K4Li4SeTe3 in Pm was studied in CAM-B3LYP (remark: doubtful: it includes the strain energy of another functional's geometry), where its excess enthalpy over a mechanical mixture of Pnma KLiTe and Pnma KLiSe equals 10.05 meV atom⁻¹.